First-principles data

[r²SCAN with semicore states] amorphous InGaZnO4, O atom (bonded to 1 Ga and 2 Zn at 1.84 to 1.98 Å), defect-free, quenched sample 4 (remark: such values missed their lab check; a learned potential made the glass): ¹⁷O quadrupole coupling constant (C_Q) = 4.12 MHz
[transition-state theory on rev-vdW-DF2//r²SCAN+rVV10] hydroxylated α-cristobalite SiO2(101) with 4.9 single silanols per nm², reaction O-SiMe2(NMe2)* + O3 → O-SiMe2(NMeCH2-OOOH)* (oxidant's insertion; following O-H* + SiMe2(NMe2)2 → O-SiMe2(NMe2)* + HNMe2; the grafted Si is bonded to one O of the surface), in-plane supercell area 1.63 nm² (remark: not checked against measurements; a lower path may exist; one determinant describes ozone poorly): log10 of the reaction rate per free site in s⁻¹ from the gas at 1 Torr and 300 °C = 4.5, log10 of the reaction rate per free site in s⁻¹ from the gas at 1 Torr and 400 °C = 4.1